Within GGA-PBE, Zn15P2S13 [Cm] (middle pair) is found to have an a-axis lattice constant of 6.663 angstrom, a cell length b of 11.54 angstrom, a cell parameter along the c axis of 15.92 angstrom and a shortest P–P distance of 6.312 angstrom. A Ge_As center (site 1 of 4) in Ga3PAs2 [Cm] (1 in 8) was studied in GGA-PBEsol, where its a-axis lattice constant equals 20.65 angstrom, its cell length b equals 3.938 angstrom, its cell parameter along the c axis equals 6.817 angstrom, its ⟨d⟩ from the doped site to its 4 NNs equals 2.423 angstrom and its relative change in volume per atom equals 0.064 %. Within GGA-PBE, a Hg_In center (site 2 of 5) in ordered InAs0.6Sb0.4 [Cm] (20% Hg) is found to have an a-axis lattice constant of 14.97 angstrom, a cell length b of 4.441 angstrom, a cell parameter along the c axis of 11.08 angstrom, a ⟨d⟩ from the doped site to its 4 NNs of 2.703 angstrom and a relative change in volume per atom of -0.378 %. GeTe [P4/nmm] was studied in GGA-PBEsol, where its a-axis lattice constant equals 4.177 angstrom, its cell parameter along the c axis equals 5.899 angstrom, its density equals 6.460 g/cm3, its average distance from each atom to its closest neighbor equals 2.944 angstrom and its shortest interatomic distance equals 2.944 angstrom. When GeTe (rhombohedral, low-temperature, R3m) is measured, the density is 6.2 g/cm³ (experimental density). An Au_Cu center in SrCu2As2 [I4/mmm] (1 in 10) was studied in r²SCAN, where its a-axis lattice constant equals 4.217 angstrom, its cell parameter along the c axis equals 10.87 angstrom, its ⟨d⟩ from the doped site to its 4 NNs equals 2.628 angstrom and its relative change in volume per atom equals 1.792 %. Within GGA-PBEsol, Cd2PI [P3m1] is found to have an a-axis lattice constant of 4.349 angstrom, a cell parameter along the c axis of 7.561 angstrom, a density of 5.131 g/cm3, an average distance from each atom to its closest neighbor of 2.593 angstrom and a shortest interatomic distance of 2.441 angstrom. Within GGA-PBE, ordered Ga0.5Al0.5N [R3m] is found to have an a-axis lattice constant of 3.164 angstrom and a cell parameter along the c axis of 15.50 angstrom. khatyrkite (Al2Cu) was studied in GGA-PBEsol, where its a-axis lattice constant equals 6.031 angstrom, its cell parameter along the c axis equals 4.800 angstrom, its density equals 4.471 g/cm3, its average distance from each atom to its closest neighbor equals 2.512 angstrom and its shortest interatomic distance equals 2.400 angstrom. As measured, it has a = 6.062, c = 4.89 Å (tetragonal) and a density of 4.27 g/cm³ (θ).